When a Ga atom (neighbours O at 1.87, 1.89 and 1.92 Å; H at 1.68 and 1.79 Å; nearest metal Ga at 3.15 Å; 1.59 Å from the defect) at an O vacancy holding two H (charge 0; as two H on metals; the missing O was bonded to 2 In and 2 Ga; nearest metals Ga at 1.6 Å, Ga at 1.9 Å, In at 2.9 Å, In at 3.4 Å and In at 3.5 Å) in amorphous In-Ga-Zn oxide (In:Ga:Zn = 3:2:1) is calculated with HSE06 on r2SCAN geometries (remark: such values missed their lab check; a learned potential made the glass; includes a lasting rearrangement of the glass), the quadrupole coupling C_Q of ⁷¹Ga is -9.4 MHz and the field-gradient asymmetry η is 0.60.
When a Ga atom (bonded to 4 O at 1.85 to 1.89 Å) (the lower in coupling of 2 such) in a-In-Ga-O (cation ratio In:Ga = 1:1) (defect-free, quenched sample 5) is calculated with HSE06 on r2SCAN geometries (remark: such values missed their lab check; a learned potential made the glass), the quadrupole coupling C_Q of ⁷¹Ga is -10.3 MHz.
We ran HSE06 on r2SCAN geometries on a Ga atom (bonded to 4 O; 3.56 Å from the defect) at an O vacancy holding two H (charge 0; as two H on metals; the missing O was bonded to 1 Ga and 3 Zn; nearest metals Ga at 1.6 Å, Zn at 2.1 Å, Zn at 2.2 Å, Zn at 2.7 Å and Zn at 3.4 Å) in non-crystalline In–Ga–Zn oxide with [In]:[Ga]:[Zn] = 1:3:6 (remark: such values missed their lab check; a learned potential made the glass; the sign means little, as η is near 1) and found that its quadrupole coupling C_Q of ⁷¹Ga is -15.4 MHz.
We ran HSE06 on r2SCAN geometries on a Ga atom (bonded to 4 O; 3.48 Å from the defect) at an O vacancy (charge 0; the missing O was bonded to 1 In and 2 Ga; nearest metals Ga at 1.6 Å, Ga at 1.6 Å, In at 2.3 Å, Ga at 3.5 Å and Ga at 3.8 Å) in non-crystalline In–Ga–Zn oxide with [In]:[Ga]:[Zn] = 2:3:1 (remark: such values missed their lab check; a learned potential made the glass) and found that its quadrupole coupling C_Q of ⁷¹Ga is 9.8 MHz.
When a Ga atom (bonded to 4 O; 3.49 Å from the defect) at an O vacancy with one H 2.6 Å away (charge -1; as H on metal; the missing O was bonded to 3 Ga; the metals nearest to the vacant site are Ga at 1.4 Å, Ga at 1.6 Å, Ga at 2.2 Å, Ga at 3.4 Å and Zn at 3.4 Å) in a-Ga-Zn-O (cation ratio Ga:Zn = 2:1) is calculated with r2SCAN (remark: such values missed their lab check; a learned potential made the glass; metals trap two of the electrons; the sign means little, as η is near 1), the quadrupole coupling C_Q of ⁷¹Ga is -26.4 MHz and the field-gradient asymmetry η is 0.97.
We ran r2SCAN on a Ga atom (bonded to 5 O; 2.90 Å from the defect) at interstitial H (charge -1; as a hydroxyl; nearest metals Ga at 2.4 Å, Ga at 2.5 Å, Ga at 2.7 Å, Ga at 2.9 Å and Ga at 3.2 Å) in amorphous form of Ga2O3 (remark: such values missed their lab check; a learned potential made the glass; metals trap two of the electrons; includes a lasting rearrangement of the glass) and found that its quadrupole coupling C_Q of ⁷¹Ga is -15.4 MHz and its field-gradient asymmetry η is 0.47.
We ran r2SCAN on a Ga atom (bonded to 6 O; 2.53 Å from the defect) at interstitial H (charge +1; as a hydroxyl; nearest metals Ga at 2.3 Å, In at 2.4 Å, Ga at 2.5 Å, In at 2.7 Å and Ga at 2.8 Å) in a-In-Ga-O (cation ratio In:Ga = 1:5) (remark: such values missed their lab check; a learned potential made the glass) and found that its quadrupole coupling C_Q of ⁷¹Ga is 13.3 MHz and its field-gradient asymmetry η is 0.45.
We ran LAK on r2SCAN geometries on a Ga atom (bonded to 5 O; to 4 O without the defect; 3.59 Å from the defect) at an O vacancy with one H 3.7 Å away (charge -1; as H on metal; the missing O was bonded to 2 In and 1 Ga; the metals nearest to the vacant site are In at 2.0 Å, In at 2.0 Å, In at 3.4 Å, In at 3.4 Å and In at 3.5 Å) in a-In-Ga-O (cation ratio In:Ga = 3:1) (remark: such values missed their lab check; a learned potential made the glass; metals trap two of the electrons, and in HSE06 such forms are almost never as stable as charge +1) and found that its quadrupole coupling C_Q of ⁷¹Ga is -5.5 MHz.
When a Ga atom (bonded to 4 O at 1.82 to 1.92 Å) in amorphous In-Ga-Zn oxide (In:Ga:Zn = 1:3:2) (defect-free, quenched sample 8) is calculated with HSE06 on r2SCAN geometries (remark: such values missed their lab check; a learned potential made the glass), the quadrupole coupling C_Q of ⁷¹Ga is 21.4 MHz.
When a Ga atom (bonded to 4 O; 3.68 Å from the defect) at an O vacancy holding one H (charge -1; as H on metal; the missing O was bonded to 2 In and 2 Ga; nearest metals In at 1.8 Å, Ga at 2.0 Å, In at 2.1 Å, Ga at 2.5 Å and Ga at 3.7 Å) in a-In-Ga-O (cation ratio In:Ga = 1:2) is calculated with HSE06 on r2SCAN geometries (remark: such values missed their lab check; a learned potential made the glass; metals trap two of the electrons, and in HSE06 such forms are almost never as stable as charge +1), the quadrupole coupling C_Q of ⁷¹Ga is 11.8 MHz.
When a Ga atom (bonded to 4 O; 3.80 Å from the defect) at an O vacancy (charge +2; the missing O was bonded to 2 In and 1 Zn; nearest metals Zn at 2.4 Å, Zn at 2.6 Å, In at 2.7 Å, In at 3.0 Å and In at 3.1 Å) in non-crystalline In–Ga–Zn oxide with [In]:[Ga]:[Zn] = 2:1:3 is calculated with LAK on r2SCAN geometries (remark: such values missed their lab check; a learned potential made the glass), the quadrupole coupling C_Q of ⁷¹Ga is 15.5 MHz.
When a Ga atom (bonded to 4 O; 3.30 Å from the defect) at interstitial H (charge -1; as a hydroxyl; nearest metals Zn at 2.4 Å, Zn at 2.5 Å, Zn at 2.5 Å, Zn at 2.8 Å and Zn at 3.1 Å) in a-Ga-Zn-O (cation ratio Ga:Zn = 1:5) is calculated with r2SCAN (remark: such values missed their lab check; a learned potential made the glass; it may ionize in a larger cell; metals trap two of the electrons, and in HSE06 such forms are almost never as stable as charge +1), the quadrupole coupling C_Q of ⁷¹Ga is -13.0 MHz and the field-gradient asymmetry η is 0.66.
When a Ga atom (bonded to 4 O; 2.24 Å from the defect) at an O vacancy holding one H (charge -1; as H on metal; the missing O was bonded to 1 In, 1 Ga and 1 Zn; nearest metals Ga at 1.5 Å, Zn at 1.7 Å, In at 2.3 Å, Zn at 3.0 Å and Zn at 3.3 Å) in underdense amorphous InGaZnO4 of density 5.24 g/cm³ is calculated with r2SCAN (remark: such values missed their lab check; a learned potential made the glass; it may ionize in a larger cell; metals trap two of the electrons, and in HSE06 such forms are almost never as stable as charge +1), the quadrupole coupling C_Q of ⁷¹Ga is 12.7 MHz and the field-gradient asymmetry η is 0.80.
When a Ga atom (bonded to 4 O at 1.81 to 1.91 Å) in a-Ga-Zn-O (cation ratio Ga:Zn = 1:1) (defect-free, quenched sample 7) is calculated with HSE06 on r2SCAN geometries (remark: such values missed their lab check; a learned potential made the glass), the quadrupole coupling C_Q of ⁷¹Ga is 16.5 MHz.
When a Ga atom (bonded to 6 O; 3.46 Å from the defect) at an O vacancy holding one H (charge -1; as H on metal; the missing O was bonded to 2 Ga and 1 Zn; nearest metals Zn at 1.8 Å, Ga at 1.9 Å, Ga at 2.1 Å, Zn at 2.7 Å and Ga at 3.4 Å) in a-Ga-Zn-O (cation ratio Ga:Zn = 1:2) is calculated with LAK on r2SCAN geometries (remark: such values missed their lab check; a learned potential made the glass; metals trap two of the electrons, and in HSE06 such forms are almost never as stable as charge +1), the quadrupole coupling C_Q of ⁷¹Ga is -14.9 MHz.
We ran HSE06 on r2SCAN geometries on a Ga atom (bonded to 4 O; to 5 O without the defect; 2.43 Å from the defect) at an O vacancy (charge +2; the missing O was bonded to 3 Ga; nearest metals Ga at 1.7 Å, Ga at 2.4 Å, Ga at 2.7 Å, Ga at 2.9 Å and Ga at 3.2 Å) in a-Ga-Zn-O (cation ratio Ga:Zn = 5:1) (remark: such values missed their lab check; a learned potential made the glass) and found that its quadrupole coupling C_Q of ⁷¹Ga is 22.0 MHz.